r2SCAN+rVV10 run on CaBi2S4 (R-3m) finished: calculated minimum direct band gap = 1.52 eV